Computed values

formula & symmetry & system & functional & remark & result \\
\hline
zinc-blende GeSi & F-43m & P on Ge's site, with the pure elements as reservoirs & rev-vdW-DF2 with HSE06 band edges & not checked against measurements & formation energy with Fermi level in mid gap 0.17 eV; most stable charge with Fermi level in mid gap 1 e \\
nonpolar orthorhombic Pbcn polymorph of HfO$_{2}$ at cation fractions of 3.12% Y and 3.12% Nb & - & fully relaxed, single Hf$_{30}$YNbO$_{64}$ SQS & GGA-PBEsol & not checked against measurements & shortest edge of the pseudocubic cell 4.913 Å; middle edge of the pseudocubic cell 5.203 Å; longest edge of the pseudocubic cell 5.717 Å \\
P21/c ZrO$_{2}$ co-doped with 6.25% Gd and 6.25% Sc on the cation sublattice, charge-compensated by vacancies on 3.12% of O sites & - & fully relaxed, single Zr$_{28}$Gd$_{2}$Sc$_{2}$O$_{62}$ SQS & r²SCAN+rVV10 & not checked against measurements & shortest edge of the pseudocubic cell 5.171 Å; middle edge of the pseudocubic cell 5.212 Å; longest edge of the pseudocubic cell 5.319 Å \\
bond scission in a free SiH(OH) molecule to form SiH and OH & - & - & B2GP-PLYP-D3(BJ)//ωB97X-D3(BJ) & not checked against measurements & bond dissociation energy at 0 K 5.07 eV \\